Task: estimate the MS1 result for substitutional antimony on the tellurium site (SbTe) (next to 3 Ta) in TaHf2S4Te2 (P3m1) (1 in 8).
Answer: electronic DOS in a window of about ±0.4 eV centered on the Fermi energy 0.336 states/eV per atom

Task: estimate the DFT (r2SCAN) result for Ca4GeTe5 (I4/mmm).
Answer: theoretical VBM–CBM gap 1.22 eV

Task: estimate the PBEsol+D3(BJ) result for a neutral strontium vacancy (VSr) (site 1 of 2) in NaSr2LaS4 (sodium strontium lanthanum sulfide) (P2/m) (32-atom cell) (remark: doubtful: the moment doesn't fit the electron count, so bands are partly filled on this k-mesh).
Answer: theoretical maximum gap around the Fermi energy 1.714 eV and theoretical HOMO-LUMO gap 0.000 eV

Task: estimate the hybrid DFT (HSE06) result for Ti4Hf3C2N5 (R3m).
Answer: electronic DOS in a window of about ±0.4 eV centered on the Fermi energy 0.256 states/eV per atom